DFT results

At the WC level, K2NiF4-type Ca2GeO4 ((100) biaxial strain, ε = +1.5%) shows a hole mass (harmonic mean over directions) of 1.272 m_e.

At the PBEsol level, Rb2SrCaAsP in Pm (-1.5% uniaxial strain along [100]) shows a hole mass (harmonic mean over directions) of 0.915 m_e, an energy relative to the unstrained cell of 0.669 meV/atom and a uniaxial stress, positive in tension of -0.389 GPa.

According to LAK, BiInKCs in R3m has a hole mass (harmonic mean over directions) of 0.562 m_e.

At the LDA level, ZrSiSe4 in I41/amd shows a hole mass (harmonic mean over directions) of 0.813 m_e.

According to LDA, Ruddlesden-Popper TiSr2O4 in I4/mmm (biaxially strained by +1.5% in the (001) plane, cell otherwise fixed) has a hole mass (harmonic mean over directions) of 1.503 m_e.

At the r2SCAN level, MgB2S4 in I4/m shows a hole mass (harmonic mean over directions) of 0.669 m_e, a shear modulus (Hill average) of 30.32 GPa, a Young's modulus (Hill average) of 73.35 GPa, an elastic constant C11 of 69.34 GPa and an elastic constant C12 of 19.68 GPa.

At the LAK level, Y4In3BN8 in P3m1 (pressure: 10 GPa) shows a hole mass (harmonic mean over directions) of 5.062 m_e.

At the TASK level, Fe2Al2BaO7 in P63/m (pressure: 4.5 GPa) (remark: doubtful) shows a hole mass (harmonic mean over directions) of 1.964 m_e.

According to HSE06+D3, C7H9NO2S in P1 (pressure: 3 GPa) (remark: doubtful) has a hole mass (harmonic mean over directions) of 2.155 m_e.

According to r2SCAN, In2Zn5Se8 in I-4m2 has a hole mass (harmonic mean over directions) of 0.375 m_e.

At the r2SCAN level, ScSb2O4Cl in P4/mmm shows a hole mass (harmonic mean over directions) of 0.739 m_e, a shear modulus (Hill average) of 52.83 GPa, a Young's modulus (Hill average) of 133.2 GPa, an elastic constant C11 of 211.1 GPa and an elastic constant C12 of 128.7 GPa.

At the r2SCAN level, CuLi2Cl3 in I4/mmm shows a hole mass (harmonic mean over directions) of 0.941 m_e.

At the r2SCAN level, CdBa2N2 in I4/mmm (uniaxial strain ∥ [110]: +0.5%) (remark: doubtful) shows a hole mass (harmonic mean over directions) of 0.726 m_e.

According to LDA, C4H3BrN2 in P21/c (at 3 GPa) has a hole mass (harmonic mean over directions) of 1.331 m_e.

At the PBEsol level, ScYCO in P63mc shows a hole mass (harmonic mean over directions) of 1.061 m_e and a median energy of the optical transitions of 3.525 eV.

At the rVV10 level, C26H10N4Se4 in P-1 (lattice fixed to that of C26H10N4S4) (remark: doubtful: the gap is so narrow that the bands may be inverted) shows a hole mass (harmonic mean over directions) of 1.422 m_e.

At the r2SCAN level, ordered In0.75Al0.25P0.5Sb0.5 in Cm (remark: doubtful) shows a hole mass (harmonic mean over directions) of 0.352 m_e.

At the optB86b-vdW level, PbMgS2 in P3m1 (at 2 GPa) shows a hole mass (harmonic mean over directions) of 0.613 m_e.

According to vdW-DF-cx, ordered SrCd0.5Zn0.5OSe in P3m1 (lattice fixed to that of Sr2CdZnO2S2) has a hole mass (harmonic mean over directions) of 0.428 m_e.

At the LDA level, K2GeBr4 in I4/mmm shows a hole mass (harmonic mean over directions) of 0.140 m_e.

According to HSE06+D3(BJ), C6H8N2O2Se in P21/c (lattice fixed to that of C6H8N2O2S) (remark: doubtful) has a hole mass (harmonic mean over directions) of 4.140 m_e.

According to r2SCAN+D4, C9H6AuClN3PS3 in P-1 (pressure: 2 GPa) has a hole mass (harmonic mean over directions) of 1.593 m_e.

At the r2SCAN level, AuLaO3 in Ama2 shows a hole mass (harmonic mean over directions) of 1.620 m_e.

According to r2SCAN, Cu2SrO2 in I41/amd ((100) biaxial strain, ε = -1%) has a hole mass (harmonic mean over directions) of 0.786 m_e, an energy relative to the unstrained cell of 1.930 meV/atom and a mean in-plane stress, positive in tension of -1.914 GPa.

At the rVV10 level, C5H10N2Te2 in C2/c (pressure: 2 GPa) shows a hole mass (harmonic mean over directions) of 0.856 m_e.

According to r2SCAN+rVV10, PbS in P63mc ((0001) biaxial strain, ε = -2%) has a hole mass (harmonic mean over directions) of 0.371 m_e, an energy relative to the unstrained cell of 3.949 meV/atom and a mean in-plane stress, positive in tension of -1.060 GPa. Experiment gives unstrained PbS (halite, Fm-3m) a hole mass of 0.1 m_e (density-of-states).

At the LDA level, LiYBaTe3 in P21/m shows a hole mass (harmonic mean over directions) of 0.603 m_e.

According to r2SCAN, ReRa2AgO6 in Fm-3m (remark: doubtful) has a hole mass (harmonic mean over directions) of 0.681 m_e.

At the rev-vdW-DF2 level, C6H5NO3 in P21/m shows a hole mass (harmonic mean over directions) of 3.080 m_e.

At the r2SCAN level, AlScPAs in Cm shows a hole mass (harmonic mean over directions) of 0.500 m_e and a median energy of the optical transitions of 3.128 eV.

At the PBEsol level, InB3N4 in Amm2 ((010) biaxial strain, ε = +1.5%) shows a hole mass (harmonic mean over directions) of 0.580 m_e, an energy relative to the unstrained cell of 5.782 meV/atom and a mean in-plane stress, positive in tension of 6.546 GPa.

At the optPBE-vdW level, brookite TiO2 in Pbca (shear strain of +1.8% between the [001] and [100] directions) shows a hole mass (harmonic mean over directions) of 1.528 m_e. In the lab, unstrained TiO2 (anatase, I41/amd) shows a hole mass of 0.8 m_e.